Computed values

Crystal  System  Theory  Remark  -2/-3 CTL referenced to the 4H-SiC VBM [eV]
a Si vacancy with added H near the interface of SiO2 on the polar faces of 4H-SiC  0.7 Å into the 4H-SiC from interface 1, the Si face, (0001), of 4H-SiC against SiO2  HSE06  one site in one model; this method missed its lab check  2.69